Calculations on ordered Mg₀.₅Cd₀.₂₅Zn₀.₂₅O (P-4m2) (+2% isotropic strain within the (001) plane) with GGA-PBEsol yield an energy relative to the unstrained cell of 2.159 meV/atom and a mean in-plane stress, positive in tension of 1.356 GPa.

Calculations on BaPt5 (P6/mmm) with HSE06 yield a formation energy of -0.6 eV/atom.

Calculations on MgLu₂C₂ (magnesium lutetium carbide) (P-3m1) with GGA-PBEsol yield a formation energy of -0.1 eV/atom.

With SOGGA, we obtain for Al₄NP₃ (Cm) a formation energy of -0.6 eV/atom.

With GGA-PBEsol, we obtain for Rb2CaCl2I2 (I4/mmm) a calculated band gap of 4.1 eV.

Calculations on delafossite YCuO₂ (R-3m) (+2.4% isotropic strain within the (0001) plane) with PET-OMAD-S+D3(BJ) (machine-learned potential) yield a volume of 15 Å³/atom.

Calculations on Sr₂SiF₈ (C2/m) (+1% [001] uniaxial strain) with LDA yield a volume of 13 Å³/atom.

With GGA-PBEsol, we obtain for Y₃ZnNiCuAl₃ (P-6) a bulk modulus of 89 GPa.

Calculations on YRu₂GeSi (I4mm) with rMS-RPBEl (remark: doubtful: the average over energy may be far from the value at the Fermi level itself, and can even change the other way) yield a density of states within about 0.2 eV of the Fermi level of 0.505 states/eV per atom.

With r²SCAN, we obtain for ordered InP₀.₅Sb₀.₅ (P3m1) a lowest optical phonon at the zone centre (negative if imaginary) of 25.26 cm⁻¹, a mean lattice thermal conductivity at 300 K of 9.118 W/(m K), a lattice thermal conductivity across the c axis at 300 K of 10.83 W/(m K) and a mean lattice thermal conductivity at 300 K with a single isotope of each element of 9.148 W/(m K).

Calculations on KBiTe₂ (potassium bismuth telluride) (R3m) with PET-MAD-S 1.6 (machine-learned potential) yield a volume of 37 Å³/atom.

Calculations on CoSnCl₂F₄ (P-1) with HSEsol yield a calculated band gap of 3.6 eV.